1. V4Mo3Sn (P4/mmm): DFT (r2SCAN) imaginary dielectric function ε_2 (interband only) at 3 eV 25, imaginary dielectric function ε_2 (interband only) at 5 eV 12
2. MgZn2MnS4 (I-42m): r2SCAN shifted to the HSE06 gap optical absorption edge at 1 μm⁻¹ (direct transitions only) 3.52 eV, calculated E_onset − E_g 0.15 eV, optical absorption edge at 10 μm⁻¹ (direct transitions only) 4.29 eV, α_direct at λ = 589 nm 0.00 per μm, ideal solar cell efficiency for a 0.5 μm thick absorber with direct absorption only 1.3 %
3. lovozerite-type Na8ZrSi6O18: r2SCAN shifted to the HSE06 gap n(E ⊥ c) at 589 nm 1.60, c-axis refractive index at 589 nm 1.61
4. K8Sb2Te (Immm): r2SCAN + spin-orbit coupling VB spin splitting 0.00 meV, spin-splitting parameter α of the valence band 0.00 eV Å, conduction-band spin splitting 0.00 meV, k-linear conduction-band spin-splitting coefficient 0.00 eV Å
5. Y6PtCu2 (Immm): DFT (r2SCAN) hyperbolic bandwidth 0.00 eV, avg. Im ε_inter for λ from 800 to 2500 nm 35
6. WMo2Se6 (P-6m2): r2SCAN+rVV10 principal component of the electric field gradient at the tungsten site -17.5 ×10²¹ V/m², EFG asymmetry parameter η at the W site 0.00, principal component of the electric field gradient at the molybdenum site -7.04 ×10²¹ V/m², EFG asymmetry parameter η at the Mo site 0.00, Mo quadrupolar coupling constant C_Q (absolute value) 3.74 MHz, frequency of the uppermost Mo NQR line 1.12 MHz
7. SrCa14Mg (P4/mmm): DFT (r2SCAN) G 8.9 GPa, Young's modulus 22.9 GPa, Poisson's ratio 0.28, theoretical density 1.65 g/cc, K 17.5 GPa, elastic anisotropy index Aᵁ 4.7
8. HfVO4F (C2/m): DFT (r2SCAN) spin-orbit-corrected cohesive energy E_coh 6.48 eV atom⁻¹
9. La2YCuTe5 (Cmc21): r2SCAN+rVV10 pressure derivative of the band gap -29.7 meV/GPa, calculated band gap volume deformation potential 1.63 eV, calculated slope of the minimum direct gap vs. ln(V/V_0) 1.63 eV, K 54.9 GPa
10. Ti4CO5 (C2/m): r2SCAN+U reflectance at 450 nm 18 %, reflectance at 550 nm 15 %, reflectance at 633 nm 21 %, reflectance at 650 nm 23 %
11. Sc2HfAlN (P4/mmm): DFT (r2SCAN) electronic density of states at the Fermi level N(E_F) 0.49 per eV per atom
12. BaMn3(PO4)3 (Imma): r2SCAN+U electron effective mass m_e* along the a direction 0.81 mₑ, m_e*[001] 0.99 mₑ
13. Rb2LaPrO4 (P2/m): DFT (r2SCAN) effective hole mass along a direction 3° from the a axis 1.1 mₑ, hole effective mass along the b axis 1.8 mₑ, effective hole mass along a direction tilted 3° from the normal to the a–b plane 3.7 mₑ
14. Ti2CrGe2 (P4/mbm): DFT (r2SCAN) d ln M/d ln V 1.69, K 120 GPa
15. Y2PdPt (P21/m): DFT (r2SCAN) imaginary dielectric function ε_2 (interband only) at 0.5 eV 45, imaginary dielectric function ε_2 (interband only) at 0.75 eV 45, imaginary dielectric function ε_2 (interband only) at 1 eV 33, imaginary dielectric function ε_2 (interband only) at 1.25 eV 26, imaginary dielectric function ε_2 (interband only) at 1.5 eV 17, imaginary dielectric function ε_2 (interband only) at 2 eV 13
16. KSnF5 (C2/c): DFT (r2SCAN) nearest-neighbour bond length d(Sn–F) 1.93 Å, nearest-neighbour bond length d(K–F) 2.58 Å